Calculated properties

Calculations on ordered In$_{0.8}$Ga$_{0.2}$N(100) (space group Cmc2$_1$) with r2SCAN+rVV10 yield a specific surface energy of 1.75 J m-2.

With ensemble Monte Carlo (on r2SCAN's valleys corrected by HSE06), we obtain for chalcopyrite MgSiN$_2$ (bands: hse06, direction: fastest, kelvin: 600, field: 100, length: 50) a Monte Carlo electron mobility along the field at 600 K of 85 cm²/(V s).

With r2SCAN, we obtain for the (11-1) surface of Tl3In3Se2S4 (space group C2/m) a specific surface energy of 0.29 J m-2.

Calculations on Y$_4$ZrRuRhN (space group C2) (spin-orbit: if heavy) with r2SCAN yield an electrical resistivity of a square nanowire 8 nm wide at 300 K (r2SCAN, with any SOC correction) of 167.8 μΩ-cm.

With r2SCAN, we obtain for TaO(AsO4) (space group P4/n) (remark: without LO-TO splitting) a highest Γ-point phonon frequency of 990 cm-1.

With r2SCAN, we obtain for GdMgRuB$_6$ (space group Pbam) a mass density of 6.42 g/cm3, a formation energy with respect to competing phases of -72 meV per atom and a crystal binding energy relative to isolated atoms of 6.03 eV per atom.

With r2SCAN, we obtain for TlBa$_2$BiTi$_4$O$_{12}$ (space group Amm2) a compression modulus of 69 GPa.

Calculations on BeTe (space group F-43m) (temperature: 300) with r2SCAN yield a lattice thermal conductivity along the most conductive direction at 300 K (BTE, r2SCAN) of 77.35 W/m-K, an isotopically pure average lattice thermal conductivity at 300 K (r2SCAN, BTE) of 152.78 W/m-K, a τ$_{4ph}$⁻¹/τ$_{tot}$⁻¹ for heat-carrying modes (r2SCAN-BTE, T = 300 K) of 10.1 %, a cutoff MFP giving half of the total lattice thermal conductivity at 300 K by the BTE with the r2SCAN meta-GGA of 162.3 nm, a phononic thermal conductivity κ$_{ph}$ parallel to the crystallographic a axis at 300 K from the BTE at the r2SCAN level of 77.35 W/m-K and a component of the lattice thermal conductivity tensor along b at 300 K (DFT-r2SCAN, BTE) of 77.35 W/m-K.

With r2SCAN+rVV10, we obtain for BeGeN$_2$(001) (space group P$\bar{4}$m2) a specific surface energy of 2.84 J m-2.

Calculations on TlSbTe$_2$ (space group R$\bar{3}$m) with r2SCAN+rVV10 yield a mass density of 7.25 g/cm3, a formation energy with respect to competing phases of -24 meV per atom and a crystal binding energy relative to isolated atoms of 2.78 eV per atom. Experimentally, TlSbTe2 (R-3m) has a density of 7.34 g/cm³ (X-ray density).

With r2SCAN, we obtain for ZnBeSiO4 (space group R-3) a modulus of elasticity in shear of 59 GPa and a Young's modulus E of 156 GPa.

With r2SCAN+DMFT at 600 K with no U on the anions, paramagnetic, at long wavelengths, we obtain for thiospinel CoRh$_2$S$_4$ (double counting: following, bands: r2scan, kelvin: 600, wavelength: 633) a n(ω→0) from DMFT of 4.24.

With r2SCAN, we obtain for Hf$_3$CN (space group R3m) an atomic volume of 14.3 Å³/atom.

Calculations on ScMg3B8 (space group Fmmm) with r2SCAN yield a Drude plasma frequency calculated with r2SCAN of 4.19 eV, a r2SCAN resistivity of a square wire of width 8 nm at 300 K of 37.2 μΩ-cm, an electrical resistivity due to phonon scattering at 77 K, calculated with Ziman's formula and the r2SCAN functional of 0.41 μΩ-cm, an electron transport lifetime τ$_{tr}$ at 300 K (Drude model, r2SCAN) of 11.8 fs, a temperature coefficient of the phonon-limited resistivity at 300 K of 0.608 % per K and a resistivity ratio of the least conductive to the most conductive direction at the r2SCAN level of 1.30.

With strained cells' stresses (r2SCAN+U), we obtain for Au$_4$WO$_5$ (space group I$\bar{4}$) (temperature: 600, bands: hse06, carriers: holes, doping: 19) a longitudinal elastic constant c$_l$ (input to AMSET) of 26 GPa.

Calculations on LiSm$_2$IrO$_6$ (space group P2$_1$/c) with r2SCAN yield a mass density of 8.43 g/cm3 and a formation energy with respect to competing phases of -19 meV per atom.